DFT results

[LAK with a full core hole on r2SCAN geometries] a-InGaZnO (In:Ga:Zn = 1:1:4), O atom (neighbours Ga at 1.86 Å (which has 4 O), Zn at 1.90 Å (4 O), Zn at 1.96 Å (4 O), Zn at 2.09 Å (5 O)), quenched, defect-free, sample ID 1, 1 eV broadening applied, energy calibrant: measured ZnO peak (remark: such values missed their lab check; a learned potential made the glass): O K-edge onset energy (σ = 0.25 Mb) = 532.94 eV, intensity-weighted mean energy of the O K-edge absorption (528–548 eV) = 538.81 eV, O K-edge XAS peak position (1st of 2 peaks) = 536.4 eV, O K-edge photoabsorption peak location (no. 2 of 2) = 538.1 eV
[r2SCAN+rVV10] free-standing (111) slab of monoclinic (P21/c) HfO2 with 5 cation layers, 4 H2O adsorbed on each surface per 49 Å² cell (remark: not checked against measurements): avg. M–OH bond length (surface OH, bound to 2 cations) = 2.14 Å, Bader group charge averaged over surface OH species with 2-fold cation coordination = -0.69 e, mean metal–ligand bond length of surface H2O species attached to 1 metal centre = 2.37 Å, net Bader charge averaged over surface H2O units each bonded to 1 metal ion = 0.02 e
[PBEsol (partly with r2SCAN force constants) + T-matrix and Boltzmann transport] alpha-aluminium oxide (R-3c), Si-for-Al substitution, defect charge +1, conc. 1E20 cm-3, w/o free-carrier scattering, directional avg. (remark: the same calculation in r2SCAN missed its lab check on dopants that give free carriers): κL (300 K, defect mass perturbation only) = 36.5 W/(m K)
[r2SCAN with a full core hole] a-InZnO (In:Zn = 1:3), O atom (neighbours Zn at 1.94 Å (which has 4 O), Zn at 2.01 Å (4 O), Zn at 2.03 Å (4 O), In at 2.06 Å (5 O)), quenched sample #3, defects: none, rearranged to lower energy, broadening: 1 eV, energy calibration: measured ZnO peak (remark: such values missed their lab check; a learned potential made the glass): O K-edge onset energy (σ = 0.25 Mb) = 531.72 eV, intensity-weighted mean energy of the O K-edge absorption (528–548 eV) = 538.87 eV, O K-edge XAS peak position (1st of 4 peaks) = 534.4 eV, O K-edge photoabsorption peak location (no. 2 of 4) = 538.8 eV, O K-edge XAS peak energy E_peak (3rd of 4) = 543.2 eV, O K-edge NEXAFS peak position (4th of 4) = 547.2 eV
[r2SCAN+rVV10] Zr-doped t-HfO2 (P42/nmc, 50% Zr on cation sites), fully relaxed Hf16Zr16O64 supercell, one special quasi-random structure (remark: this method missed its lab check; functionals disagree widely): average clamped static dielectric constant = 60.3, lowest principal static κ at fixed strain = 17.6, second-largest principal static permittivity at constant strain = 80.2, largest eigenvalue of the static dielectric tensor at fixed strain = 83.0
[RPBE + transition-state theory with r2SCAN vibrations] hexagonal dipalladium silicide (P-62m), stoichiometric composition (remark: the same calculation in r2SCAN missed its lab check on diffusion in compounds; the crystal distorts easily, so it may depend on the cell; a lower path may exist): activation energy for net-transport (non-tracer) diffusion of whole formula units along the c axis at 300 °C = 1.53 eV
[binary-encounter-Bethe (BEB) theory on Hartree-Fock orbitals with an ωB97M-V threshold] gaseous In(NMe2)3, name: tris(dimethylamido)indium (remark: not checked against measurements): Maxwell-averaged electron ionisation rate coefficient ⟨σv⟩ at Te = 2 eV = 1.3e-15 m³/s, Maxwell-averaged electron ionisation rate coefficient ⟨σv⟩ at Te = 3 eV = 7.6e-15 m³/s, Maxwell-averaged electron ionisation rate coefficient ⟨σv⟩ at Te = 5 eV = 4e-14 m³/s, Maxwell-averaged electron ionisation rate coefficient ⟨σv⟩ at Te = 10 eV = 1.9e-13 m³/s
[harmonic transition-state theory on r2SCAN+rVV10//rev-vdW-DF2] reaction Rh(Cp)* → Rh* + (Cp)* on Rh(111) (remark: the same calculation in rev-vdW-DF2 missed its lab check on barriers; DFT didn't follow the whole path; the slab's lower magnetic state isn't used): log10(k1/s⁻¹), forward step, T = 200 °C = 5.2, log10(k1/s⁻¹), forward step, T = 300 °C = 6.3, log10(k1/s⁻¹), forward step, T = 400 °C = 7.1, log₁₀(k_−1/s⁻¹), reverse step, per site with θ = 1 for each reacting adsorbate, T = 300 °C = 7.2
[scalar-relativistic CCSD(T)] Ne–I pair (neutral atoms, isolated), zero of energy at infinitely separated atoms, lowest electronic state obtained (remark: not checked against measurements): interaction energy ΔE_int at 0.5 Å = 1033.0 eV, interaction energy ΔE_int at 0.6 Å = 597.1 eV, interaction energy ΔE_int at 0.7 Å = 370.2 eV, interaction energy ΔE_int at 0.8 Å = 235.1 eV, interaction energy ΔE_int at 0.9 Å = 146.7 eV, interaction energy ΔE_int at 1 Å = 91.50 eV
[HSE06-D3(BJ)//r2SCAN+rVV10] otherwise clean GaAs(110), reaction CH3* + H* → CH4(g) (recombinative desorption) at two bonded surface atoms (Ga-CH3 and As-H), 1.35 nm² cell (remark: not checked against measurements): reaction energy to the separated products = -0.09 eV, reaction energy, final state = products on the surface before desorption = -0.31 eV, energy of desorption of the gaseous product = 0.23 eV
[B2GP-PLYP-D3(BJ)//ωB97X-D3(BJ)] gaseous Te(CF3)Cl, name: chloro(trifluoromethyl)tellurium (remark: not checked against measurements): vertical ionization energy = 9.20 eV, AIE = 9.05 eV, VEA = 0.92 eV, adiabatic EA = 2.05 eV, VDE (anion) = 3.59 eV
[rev-vdW-DF2] As on S's site in free-standing monolayer 1T-PtS2 (remark: such values missed their lab check): donor level (+/0) above Ev = -0.10 eV, donor level (+/0) below Ec = 1.86 eV, vacuum-referenced (+1/0) charge transition level = -6.66 eV, acceptor level (0/-) above Ev = 0.87 eV, acceptor level (0/-) below Ec = 0.89 eV, vacuum-referenced (0/-1) charge transition level = -5.69 eV